[PET-OMat-S (machine-learned potential)] yttrium scandium aluminum nitride (YScAl2N4) (space group Pmmm, orthorhombic) (remark: doubtful: the cell and its end members may not have kept one structure): mixing enthalpy with respect to Pmmm YSc3N4 and Pmmm YAl3N4 = 142.1 meV/atom